Calculated properties

| compound | system | functional | remark | result |
|---|---|---|---|---|
| adsorbate-free Cu(111) | O atom (bonded to Mo) of intact adsorbed MoOCl4, adsorption density 1.14 nm⁻² | r2SCAN on r2SCAN+rVV10 geometries | at best metastable, as a reacted form is lower; a charge-transfer final state, so the main line may lie higher | QTAIM charge of O in the presence of the core hole, including the hole's charge -0.54 e; increase in the adsorbate's Bader electron population with the core hole (an overestimate of the charge transfer) 0.87 |
| HCHO adsorbed on Si-terminated hexagonal MoSi2(10-11) | - | rev-vdW-DF2 | - | minimum bond length from adsorbed-species carbon to surface silicon 1.96 Å; minimum bond length from adsorbed-species oxygen to surface silicon 1.66 Å; d_C–H of the adsorbed species 1.10 Å; d_C–O of the adsorbed species 1.44 Å |
| gas-phase dissociative ionization e⁻ + Ta(NtBu)(NH2)2 → Ta(NH2)2⁺ + NtBu + 2 e⁻ | - | B2GP-PLYP-D3(BJ)//ωB97X-D3(BJ) | not checked against measurements; a ground state's spin is unsure | thermochemical onset at 0 K 12.66 eV |
| the gas-phase reaction Sr(acnac)2 → Sr(acnac) + acnac | acnac: 4-methylamino-3-penten-2-onato | a collision-limit estimate on ωB97M-V//PBE0-D3(BJ) | not checked against measurements | log10 k∞ (s⁻¹), upper bound, 200 °C -28.8; log10 k∞ (s⁻¹), upper bound, 300 °C -20.2; log10 k∞ (s⁻¹), upper bound, 400 °C -14.2 |
| gas-phase dissociation ZnMe2(NH3) → ZnMe2 + NH3 | - | ωB97M-V//ωB97X-D3(BJ) | not checked against measurements | bond dissociation energy D_0 0.26 eV |
| gas-phase dissociative electron attachment e⁻ + SiMe2(NHSiMe3) → SiMe(NHSiMe3) + CH3⁻ | - | r2SCAN-D4//ωB97X-D3(BJ) | not checked against measurements | thermochemical onset at 0 K 2.36 eV |
| isolated ruthenium adatom on the (110) surface of tantalum subjected to 3% tensile biaxial strain | - | PBEsol | the same calculation in r2SCAN+rVV10 missed its lab check on metal adatoms | E_ads (vs. isolated atom, negative = bound) -7.759 eV |
| Si_2O≡Si dangling bond near the Si(001)/Al2O3 interface | 0.6 Å into the Si from interface 2, the lower (001) face of Si against Al2O3, total charge 0, reaction: Si• + H2 → Si-H + H | LC-ωPBE + transition-state theory with a kT/h prefactor | one path at one site in one model; the released atom ends up bonded, not free; the same calculation in HSE06 missed its lab check | log10 kf (kf in s⁻¹, ZPE-corrected) at 125 °C 3.1; log10 kf (kf in s⁻¹, ZPE-corrected) at 400 °C 7.3 |